compound	space group	system	method	remark	result
Mg₂BeHg₉S₆Te₆	Cm	-	HSE06 hybrid DFT	doubtful: the k-mesh, or the interpolation on it, may be too coarse	calculated E_gap 0.18 eV
Si4GeSn3	P3m1	neutral Si vacancy (site 3 of 4), 32-atom cell, from the pure elements	SevenNet-l3i5 (machine-learned potential)	-	ΔE_f 1.21 eV
InAl3P2As2	Cm	(010) surface, 6.0 Å film	HSE06 hybrid DFT	-	calculated direct gap E_g,dir 1.113 eV
Zr3Se4Te2	C2/m	sheet, 1 layer	r2SCAN+D3(BJ)	-	formation energy from the elements -1.31 eV atom⁻¹
Sr2Ag4ZnAl3	P-4m2	neutral Al vacancy (5-fold site), 40-atom cell, from the pure elements	r2SCAN+SOC	doubtful: it includes the strain energy of another functional's geometry	ΔE_f 0.70 eV
InGa₅Se₅S	Cm	free-standing 2D crystal, 2-layer-thick film	r2SCAN+D3(BJ)	-	calculated E_gap 1.95 eV
HgSnS	P3m1	(11-20) surface, 3.9 Å film	HSE06 hybrid DFT	doubtful: it includes the strain energy of another functional's geometry	surface energy 0.14 J m⁻²
Mg₃ScZn₈	P3m1	neutral Mg monovacancy (VMg) (next to 4 Mg and 12 Zn), 36-site supercell	r2SCAN meta-GGA	-	density of electronic states g(E) within roughly 0.4 eV on either side of the Fermi level 0.344 states/eV per atom
TiIrRhAl	Imm2	-	GGA-PBEsol	-	atomic volume 14.0 A^3/atom
TaNi₂Te₃	P2₁/m	free-standing 2D crystal, 2-layer-thick film	r2SCAN+D3(BJ)	-	vacuum work function 4.64 eV
PdPtGe	P4/nmm	(100) facet, 5.7 Å thin film	r2SCAN meta-GGA	doubtful	density of electronic states g(E) within roughly 0.2 eV on either side of the Fermi level 0.427 states/eV per atom
Cd₂Zn₂S₃Se	Amm2	neutral Zn monovacancy (VZn), 32-atom host supercell, chemical potentials taken from the elemental phases	r2SCAN+rVV10	-	ΔE_f 4.21 eV
TaPd₂	Immm	Ag dopant on a Ta site (AgTa), 1 out of 9	GGA-PBEsol	-	density of electronic states g(E) within roughly 0.4 eV on either side of the Fermi level 0.578 states/eV per atom
CsNa₂F₃	Immm	(010) facet, 6.9 Å thin film	WC	-	conduction band minimum below the vacuum level 1.09 eV
Ti₂WRh	-	thin film exposing the (110) face, approximately 9 Å thick	GGA-PBEsol	-	density of electronic states g(E) within roughly 0.2 eV on either side of the Fermi level 1.098 states/eV per atom
Ir₂CoGa₄	R-3m	Rh dopant on an Ir site (RhIr), 1 out of 8	GAM	-	density of electronic states g(E) within roughly 0.4 eV on either side of the Fermi level 0.574 states/eV per atom
Sc4ZrZn	P4/mmm	-	GGA-PBEsol	-	atomic volume 21.6 A^3/atom
Ag₇Mn	P-1	-	GGA-PBEsol	-	density of electronic states g(E) within roughly 0.4 eV on either side of the Fermi level 0.366 states/eV per atom; spin polarisation near the Fermi level -27.02 %; highest spin moment of any atom 3.934 μB
TiVO₄	P2₁/m	(001) facet, 17.9 Å thin film	HISS	-	E_vac − E_VBM 7.41 eV
SnW₂MoS₈	P-6m2	Re dopant on a Mo site (ReMo), 1 out of 4	r2SCAN+D3(BJ)	-	unit-cell edge length a 3.274 Å; length of lattice vector c 24.60 Å; average bond length at the dopant site (6 nearest neighbors) 2.394 Å; lattice volume change on a per-atom basis 0.093 %
Fe₅GaP	P4/mmm	-	GGA-PBEsol	-	density of electronic states g(E) within roughly 0.4 eV on either side of the Fermi level 0.818 states/eV per atom; spin polarisation near the Fermi level -61.35 %; highest spin moment of any atom 2.341 μB
SrPb₃TiVO₈	Amm2	-	GGA-PBEsol	doubtful: the cell and its end members may not have kept one structure	SrPb₃V₂O₈–SrPb₃Ti₂O₈ mixing energy (Amm2 endmembers as reference) 10.29 meV/atom
Ga₅N₃S₃	Pmm2	-	HSE06 hybrid DFT	doubtful: it includes the strain energy of another functional's geometry	formation energy from the elements -0.54 eV atom⁻¹
MnIrCoSi	Imm2	-	HSE06 hybrid DFT	-	atomic volume 12.5 A^3/atom
Cd3Hg2SeTe4	R3m	-	Stillinger-Weber (force field)	-	atomic volume 32.6 A^3/atom
Ca₂NbPt₃Ge₄	P-4m2	neutral Pt on the Ge site (PtGe) (site 2 of 3), 30-site supercell	r2SCAN meta-GGA	-	average outward displacement of the defect's nearest neighbors 0.187 Å; largest host-atom relaxation distance 0.216 Å
MoIr2Co	Cmcm	Rh substituting for Co, 1 in 8	HSE06 hybrid DFT	-	substitution energy E_sub -1.16 eV
TaGeSb	P4/nmm	(100) facet, 9.3 Å thin film	GGA-PBEsol	-	density of electronic states g(E) within roughly 0.2 eV on either side of the Fermi level 0.604 states/eV per atom
Mo₂Si₃C₅	Imm2	(010) facet, 22.9 Å thin film	HSE12s	-	calculated E_gap 0.00 eV
VPd₂NiGe₂	P2₁/m	(001) facet, 7.2 Å thin film	GGA-PBEsol	-	mean NN distance 2.430 Å; film thickness measured between the outermost atomic centers 6.614 Å; shortest interatomic distance d_min 2.345 Å
Ge₃SiC	Cm	(010) facet, 3.7 Å thin film	MACE-MPA-0 (machine-learned potential)	-	surface energy 0.61 J m⁻²
Ba₃In₂Ge₄	C2/m	(001) facet, 17.4 Å thin film	GGA-PBEsol	-	density of electronic states g(E) within roughly 0.2 eV on either side of the Fermi level 0.239 states/eV per atom